{"formula": "AlInNSb", "sg": "No. 156", "xc": "PBE+D3(BJ)", "atomic volume [Å³/atom]": 21.7}
{"formula": "ordered In0.8Ga0.2Sb", "sg": "No. 8", "xc": "DFT-PBE", "atomic volume [Å³/atom]": 35.1}
{"formula": "AlNbHfLu", "sg": "No. 25", "xc": "DFT-PBE", "atomic volume [Å³/atom]": 21.0}
{"formula": "MgV4O8", "sg": "F-43m", "xc": "MACE-MPA-0 (machine-learned potential)", "atomic volume [Å³/atom]": 12.0}